formula, space group, system, method, remark, result
Li₂MgIr, P4̄3m, -, LDA, -, "near-Fermi-level density of states (DOS, window half-width ≈ 0.4 eV) 0.334 states/eV per atom"
V4CP2N, P-3m1, "O substituting for N, 1 in 4", LDA, doubtful: it includes the strain energy of another functional's geometry, substitution energy -0.23 eV
ScAl₂N₃, P6̄m2, "Vac_{Al}⁰ (site 3 of 3), periodic cell with 48 atoms", GGA-PBEsol, "doubtful: the moment doesn't fit the electron count, so bands are partly filled on this k-mesh", M_tot per cell 2.059 μB; maximum local spin moment 0.270 μB
LaZn₅Ga₇, C2, "Vac_{Zn}⁰ (next to 7 Ga and 3 Zn), periodic cell with 26 atoms", LDA, -, "near-Fermi-level density of states (DOS, window half-width ≈ 0.4 eV) 0.347 states/eV per atom"